Calculated properties

Calculations on TiCoOsAl (F-43m) with DFT (r2SCAN) yield an atomic volume of 13.1 A^3/atom. Calculations on ZrTa2Ir9 (P4/mmm) with DFT (r2SCAN) yield an atomic volume of 15.0 A^3/atom.